Within PBE+D3(BJ), monoclinic TaVSe5 [No. 6] is found to have a lattice constant a of 6.317 Å, a lattice constant b of 3.760 Å, a lattice constant c of 7.579 Å, a density of 5.848 g/cm³, a mean distance to the nearest neighbour of 2.384 Å and a β of the conventional cell of 98.62 °.
GeSi2 [Imm2] (at 2 GPa) was studied in PET-OMAD-S (machine-learned potential), where its volume equals 20.3 Å³/atom.